Simulation summary

compound	symmetry	theory	result
InGa₃Al₄Sb₈	R3m	MACE-MPA-0 (machine-learned potential)	elastic stiffness constant C44 20.54 GPa; ν (Hill average) 0.292; Vickers hardness (empirical model) 3.601 GPa; longitudinal sound speed in the polycrystalline material 4.122 km s⁻¹; shear sound speed (polycrystalline) 2.236 km s⁻¹; θD from the mean sound velocity 237.5 K
LaIrGe	P4/nmm	HSE06	elastic stiffness constant C44 36.05 GPa; ν (Hill average) 0.199; longitudinal sound speed in the polycrystalline material 3.701 km s⁻¹; shear sound speed (polycrystalline) 2.270 km s⁻¹; θD from the mean sound velocity 264.6 K
Cu₂MgGeSe₄	I-4	PBEsol	elastic stiffness constant C44 31.76 GPa; ν (Hill average) 0.336; longitudinal sound speed in the polycrystalline material 4.349 km s⁻¹; shear sound speed (polycrystalline) 2.160 km s⁻¹; θD from the mean sound velocity 256.5 K
CdIn₄Bi₄S	R3m	PET-OMAD-S (machine-learned potential)	elastic stiffness constant C44 11.96 GPa; ν (Hill average) 0.339; longitudinal sound speed in the polycrystalline material 2.826 km s⁻¹; shear sound speed (polycrystalline) 1.395 km s⁻¹; θD from the mean sound velocity 142.1 K
Ga₆NP₄As	P3m1	PBEsol	elastic stiffness constant C44 44.88 GPa; ν (Hill average) 0.273; Vickers hardness (empirical model) 7.055 GPa; longitudinal sound speed in the polycrystalline material 5.708 km s⁻¹; shear sound speed (polycrystalline) 3.191 km s⁻¹; θD from the mean sound velocity 396.1 K
Ca4AsTe2Cl	I4/mmm	PET-OMAD-S (machine-learned potential)	elastic stiffness constant C44 16.82 GPa; ν (Hill average) 0.246; longitudinal sound speed in the polycrystalline material 4.229 km s⁻¹; shear sound speed (polycrystalline) 2.454 km s⁻¹; θD from the mean sound velocity 264.8 K
BaPdCuAl	R3m	PET-OMat-S (machine-learned potential)	elastic stiffness constant C44 2.18 GPa; ν (Hill average) 0.395
InPbO₃	P-31m	PBEsol	elastic stiffness constant C44 8.12 GPa; ν (Hill average) 0.357; longitudinal sound speed in the polycrystalline material 3.611 km s⁻¹; shear sound speed (polycrystalline) 1.703 km s⁻¹; θD from the mean sound velocity 215.9 K